* a shorted capacitor of polar (Pca21) Hf0.5Zr0.5O2 (001) between Ti-ended TiN(111) electrodes, 8 cation planes thick, ordered alloy, rock-salt TiN strained to fit the film, abrupt single-domain model, polarization counted from cubic fluorite, with 1/2 F added for each outermost cation at its top interface, polarized away from the top interface: RPBE on r2SCAN+rVV10 geometries (remark: the same calculation in HSE06 missed its lab check) n-type Schottky barrier with polarisation pointing away from the interface 0.59 eV, Schottky barrier for electrons Φ_Bn (P toward the contact) 0.32 eV
* zero-bias junction of FE ZrO₂(001) (Pca2_1) with Ti-terminated TiN(111) on both sides, 8 cation planes thick, rock-salt TiN strained to fit the film, abrupt single-domain model, polarization counted from cubic fluorite, with 1/2 O added for each outermost cation at its top interface, polarized toward the top interface: RPBE on r2SCAN+rVV10 geometries (remark: the same calculation in HSE06 missed its lab check) n-type Schottky barrier with polarisation pointing away from the interface 0.79 eV, Schottky barrier for electrons Φ_Bn (P toward the contact) 0.31 eV, p-type Schottky barrier with polarisation pointing away from the interface 3.16 eV, hole barrier Φ_h at the interface with positive bound polarization charge 3.64 eV
* short-circuited Mo(110)/Hf₀.₅Zr₀.₅O₂(001)/Mo(110) capacitor with a polar Pca2_1 film, 8 cation planes thick, ordered alloy, bcc Mo strained to fit the film, abrupt single-domain model, polarization counted from cubic fluorite, with Sc in place of all the outermost cations and 1/2 O removed for each outermost cation at its top interface, polarized toward the top interface: TASK on r2SCAN+rVV10 geometries (remark: the same calculation in HSE06 missed its lab check; the film became distorted at an interface) n-type Schottky barrier with polarisation pointing away from the interface 1.78 eV, Schottky barrier for electrons Φ_Bn (P toward the contact) 1.02 eV, p-type Schottky barrier with polarisation pointing away from the interface 3.54 eV, hole barrier Φ_h at the interface with positive bound polarization charge 4.31 eV
* short-circuited Ru(0001)/Hf₀.₅Zr₀.₅O₂(111)/Ru(0001) capacitor with a polar Pca2_1 film, 6 cation planes thick, ordered alloy, hcp Ru strained to fit the film, abrupt single-domain model, polarization counted from cubic fluorite, with Zr in place of all the outermost cations at its top interface, polarized toward the top interface: HSE06 band edges on the r2SCAN+rVV10 line-up (remark: this method missed its lab check) n-type Schottky barrier with polarisation pointing away from the interface 2.25 eV, Schottky barrier for electrons Φ_Bn (P toward the contact) 2.52 eV, p-type Schottky barrier with polarisation pointing away from the interface 3.49 eV, hole barrier Φ_h at the interface with positive bound polarization charge 3.22 eV